Calculated properties

| Formula | Case | Functional | Minimum optical phonon frequency ω_min at the Γ point (imaginary modes negative) [1/cm] | Mean clamped-ion dielectric constant | Direction-averaged n(0) | Birefringence n∥ − n⊥ relative to the optic axis | expt. |
|---|---|---|---|---|---|---|---|
| cubic PbTiO3 | Pmmm initial structure | DFT (PBEsol) | -147.9 | 8.637 | 2.939 | 0.000 | PbTiO3 (P4mm): electronic permittivity 7 (300 K), refractive index 2.668 (ceramic, at 633 nm) |